Simulation summary

compound & symmetry & theory & calculated band gap [eV] \\
\hline
Cs(N2O3)(NO3) & P1 & HSE06 & 3.22 \\
PtAlNbO$_6$ & P2$_1$2$_1$2 & r²SCAN & 0.86 \\